HSE06 ΔSCF on r2SCAN geometries run on a-In–Ga–Zn–O with cation ratio In:Ga:Zn = 2:1:3, O atom (of a hydroxyl; neighbours Zn at 2.00 Å (which has 4 O), In at 2.14 Å (5 O), In at 2.15 Å (5 O); H at 0.980 Å; 0.98 Å from the defect) at an O vacancy with two H 3.6 and 3.9 Å away (charge +2; as one H on metal and a hydroxyl; the missing O was bonded to 1 In and 3 Zn; the metals nearest to the vacant site are Zn at 1.7 Å, Zn at 2.2 Å, Zn at 2.2 Å, In at 2.5 Å and Zn at 3.0 Å) (remark: a learned potential made the glass; without the cell's charged background, about 0.2 eV higher per unit of positive charge) finished: core-level O 1s binding-energy shift (relative to its element's mean in the defect-free film) = 2.03 eV
HSE06 ΔSCF on r2SCAN geometries run on amorphous In-Ga-Zn oxide (In:Ga:Zn = 1:1:2), O atom (neighbours Zn at 1.89 Å (which has 4 O), In at 2.12 Å (6 O), In at 2.13 Å (6 O)), defect-free, quenched sample 8 (remark: not checked against measurements; a learned potential made the glass) finished: core-level O 1s binding-energy shift (relative to its element's mean in the defect-free film) = -1.02 eV